First-principles data

* a-InGaZnO$_4$ (cooling rate 270 K/ps), O atom (bonded to 1 In, 1 Ga and 1 Zn at 1.82 to 2.04 Å), undefected host, quenched structure no. 6: LAK on r2SCAN geometries (remark: such values missed their lab check; a learned potential made the glass) ¹⁷O quadrupole coupling C_Q (eQV_zz/h) 4.83 MHz